Formula & System & Functional & Remark & Result \\
\hline
clean (110) surface of InAs & etch step (*As)2(*AsBr)InBr → the surface without it + InBr(g) (InBr leaving; once the site has reacted with 1 Br2), surface unit cell of 1.57 nm² & rev-vdW-DF2//r2SCAN+rVV10 & not checked against measurements; the products lie above the transition state; the saddle covers only part of the step & activation barrier 1.58 eV; largest cumulative energy rise from any state to a later one on the reaction and desorption pathway 1.80 eV \\
Al(N(CH$_3$)$_2$)F$_2$ adsorbate on NiAl(100) with Al termination & - & RPBE//rev-vdW-DF2 & the same calculation in rev-vdW-DF2 missed its lab check on binding energies & Gibbs adsorption energy within the harmonic approximation at 200 °C and 10 Pa -0.60 eV; Gibbs adsorption energy within the harmonic approximation at 300 °C and 10 Pa -0.32 eV; Gibbs adsorption energy within the harmonic approximation at 400 °C and 10 Pa -0.03 eV \\